According to PBEsol, SnPbGe7Si in #8 has an atomic volume of 25.2 Å^3/atom.

According to vdW-DF-cx, LiGeN in P63mc has an atomic volume of 12.4 Å^3/atom.

According to HSE06, B8 barium monoxide ((11-20) plane strained biaxially by -3%) has a minimum optical phonon frequency ω_min at the Γ point (imaginary modes negative) of 83.73 cm^-1.

According to PBEsol, ordered In0.5Al0.25Ga0.25S in #8 ((010) plane strained biaxially by +1%) (remark: without LO-TO splitting) has a maximum zone-center phonon frequency (no LO-TO splitting) of 458 cm^-1.